Simulation summary

[r²SCAN+rVV10//rev-vdW-DF2] the reaction Rh(EtCp)(chd)* → Rh(chd)* + (EtCp)* on Rh(111) precovered with 5.7 NH per nm², 1.57 nm² cell, chd: 1,3-cyclohexadiene (remark: the same calculation in rev-vdW-DF2 missed its lab check on clean surfaces' barriers; DFT didn't follow the whole path; the slab's lower magnetic state isn't used): activation barrier from the adsorbed reactant = 1.99 eV, energy of the transition state relative to the gas-phase reactant = 0.75 eV
[r²SCAN+rVV10//rev-vdW-DF2] CH3CH2I* → CH3CHI* + H* step on iridium(111) carrying 2.5 preadsorbed N,N'-dimethylacetamidinate (Me-amd) ligands per nm², 1.61 nm² cell, Me-amd: N,N'-dimethylacetamidinate (remark: the same calculation in rev-vdW-DF2 missed its lab check on clean surfaces' barriers): activation barrier from the adsorbed reactant = 0.92 eV, reverse activation barrier from the separately adsorbed products = 1.50 eV
[optB88-vdW//rev-vdW-DF2] HCHO* → HCO* + H* on Ru(0001) at a precoverage of 1.3 COD per nm², 1.59 nm² cell, cod: 1,5-cyclooctadiene (remark: the same calculation in rev-vdW-DF2 missed its lab check on clean surfaces' barriers): activation barrier from the adsorbed reactant = 0.40 eV, reverse activation barrier from the separately adsorbed products = 0.69 eV
[RPBE//rev-vdW-DF2] the reaction AlH3(N(CH3)3)* → AlH2(N(CH3)3)* + H* on Al-terminated RuAl(100) precovered with 3.1 (Cp) per nm², 1.61 nm² cell (remark: the reactant is unbound in this method, so this means little): activation barrier from the adsorbed reactant = 1.13 eV